## orthorhombic V2TiHfGe2 [No. 63]
optPBE-vdW results
remark: doubtful: it includes the strain energy of another functional's geometry
configurational energy (I4mm ordering taken as zero): 2.217 meV/atom

## tetragonal Hg3Cd2Te5 [No. 119]
Stillinger-Weber (force field) results
incompressibility: 42 GPa